## reaction AlH3(N(CH3)3)* → AlH2(N(CH3)3)* + H* on Ir(111) precovered with 1.9 hfac per nm², 1.61 nm² cell, hfac: hexafluoroacetylacetonate
r²SCAN+rVV10//rev-vdW-DF2 results
remark: the same calculation in rev-vdW-DF2 missed its lab check on clean surfaces' barriers; it may split as it lands
forward activation barrier from the adsorbed reactant: 0.19 eV

## reaction Mo(CH2CHCH2)Cp(CO)2* → Mo(CH2CHCH2)Cp(CO)* + CO* on Mo(321)
RPBE//rev-vdW-DF2 results
remark: an adsorbate's ring lies on the surface, and has nearly left its metal
forward activation barrier from the adsorbed reactant: 0.37 eV

## RuO₃* → RuO₂* + O* on Ru(0001) precovered with 15.7 Si/nm², cell cross-section 1.02 nm^2
RPBE//rev-vdW-DF2 results
remark: the surface itself rearranges; an adsorbed state may be short-lived; the barrier may be far too high, as the path may not begin at the reactant's lowest pose; the layer is metastable; only an estimate, as no saddle converged
forward activation barrier from the adsorbed reactant: 0.11 eV

## reaction Rh(CH2CHCHCH2)(Cp)* → Rh(CH2CHCCH2)(Cp)* + H* on Rh(111)
RPBE//rev-vdW-DF2 results
remark: an adsorbate's ring lies on the surface, and has nearly left its metal
forward activation barrier from the adsorbed reactant: 0.89 eV

## SiHCl₃* → SiHCl₂* + Cl* on the Si-terminated CoSi₂(111) surface with 6.3 CH₂CHCH₂/nm² preadsorbed, cell cross-section 1.12 nm^2
r²SCAN+rVV10//rev-vdW-DF2 results
remark: the same calculation in rev-vdW-DF2 missed its lab check on clean surfaces' barriers; the surface itself rearranges; the search may have missed a lower arrangement of the layer; the barrier may be too low, as DFT didn't follow the whole path
forward activation barrier from the adsorbed reactant: 3.77 eV
transition-state energy relative to the gas-phase reactant: 3.34 eV

## decomposition SiH₃N(CH₃)₂* → N(CH₃)₂* + SiH₃* at 0.6 iPr-dad nm⁻² precoverage on Ni/Si-terminated NiSi(111), 1.54 nm² cell, iPr-dad: 1,4-diisopropyl-1,4-diazabutadiene
RPBE//rev-vdW-DF2 results
remark: an adsorbed state may be short-lived; the top lies below the separated reactants or products
forward activation barrier from the adsorbed reactant: -0.02 eV

## CH₃NH₂(ads) → CH₂NH₂(ads) + H(ads) on Al-terminated NiAl(100)
r²SCAN+rVV10//rev-vdW-DF2 results
remark: the same calculation in rev-vdW-DF2 missed its lab check
forward activation barrier from the adsorbed reactant: 1.24 eV
transition-state energy relative to the gas-phase reactant: -0.36 eV

## reaction Ti(N(CH3)2)2Cl2* → Ti(N(CH3)2)Cl2* + N(CH3)2* on Si-terminated C54-TiSi2(111) precovered with 5.1 I per nm², cell cross-section 1.36 nm^2
r²SCAN+rVV10//rev-vdW-DF2 results
remark: the same calculation in rev-vdW-DF2 missed its lab check on clean surfaces' barriers; the surface itself rearranges; only an estimate, as no saddle converged
forward activation barrier from the adsorbed reactant: 0.87 eV